{"compound": "calcium lead selenide CaPb4Se5", "space_group": "I4/mmm, tetragonal", "method": "r²SCAN+rVV10", "formation energy per atom [eV per atom]": -1.0}
{"compound": "Mo-Ni-Al compound Mo12NiAl3", "space_group": "Pmmm, orthorhombic", "method": "r2SCAN", "shortest Mo–Mo bond length [Å]": 2.45, "minimum molybdenum–nickel bond distance d_min [Å]": 2.73, "minimum molybdenum–aluminum bond distance d_min [Å]": 2.75}
{"compound": "La-Y-Co compound La2YCo2", "space_group": "C2/c, monoclinic", "method": "r2SCAN", "average volume per atom [Å³/atom]": 25}
{"compound": "V-Fe-Co-Rh compound VFeCoRh", "space_group": "I-4m2, tetragonal", "method": "r2SCAN", "magnetization [T]": 0.77, "degree of spin polarisation at the Fermi energy [%]": -46}
{"compound": "SrAl2O(BO3)2", "space_group": "R32, rhombohedral", "method": "r2SCAN", "Al 3p electron count per atom (filled states)": 0.7, "centre of gravity of the occupied Al 3p states with respect to the top of the valence band [eV]": -3.32, "B 2p electron count per atom (filled states)": 1.0, "centre of gravity of the occupied B 2p states with respect to the top of the valence band [eV]": -4.51, "O 2p electron count per atom (filled states)": 5.1, "centre of gravity of the occupied O 2p states with respect to the top of the valence band [eV]": -2.59}
{"compound": "Ba3CoSb2O9", "space_group": "P-3m1, trigonal", "method": "r²SCAN+U shifted to the HSE06 gap", "static refractive index n(0)": 2.06, "ion-clamped dielectric constant": 4.25, "refractive index at 589 nm": 2.15, "long-wavelength refractive-index anisotropy": 0.023, "birefringence (λ = 589 nm)": 0.027, "absorption threshold for vertical transitions at α = 1 μm⁻¹ [eV]": 2.55}
{"compound": "Ti2N2F", "space_group": "I4/mmm, tetragonal", "method": "r2SCAN", "L*": 48, "CIE 1976 a* coordinate": 5, "CIELAB b* (+ yellow, − blue)": -3, "colour coordinate C* (CIELAB)": 6}
{"compound": "Ba3PbBr4F4", "space_group": "P4mm", "method": "r²SCAN+rVV10", "me* [m_0]": 0.82}
{"compound": "rubidium mercury chloride Rb3Hg2Cl7", "space_group": "I4/mmm, tetragonal", "method": "r²SCAN+rVV10", "computed smallest valence-to-conduction band separation at the same k-point [eV]": 2.22, "computed band gap in the presence of spin-orbit coupling [eV]": 0.87}
{"compound": "Mg2TiIr5B2", "space_group": "P4/mbm", "method": "r2SCAN", "Ti 3d contribution to N(EF) in states per eV per Ti atom": 0.31, "Ir 5d contribution to N(EF) in states per eV per Ir atom": 0.19, "B 2p contribution to N(EF) in states per eV per B atom": 0.15}
{"compound": "sodium ruthenium fluoride NaRuF5", "space_group": "C2/c, monoclinic", "method": "r2SCAN", "absolute value of the nuclear quadrupole coupling constant of ruthenium [MHz]": 175, "frequency of the uppermost Ru NQR line [MHz]": 50.0}
{"compound": "Zr-Co-Al compound Zr2CoAl3", "space_group": "P6_3/mmc, hexagonal", "method": "r2SCAN", "bulk modulus K [GPa]": 128}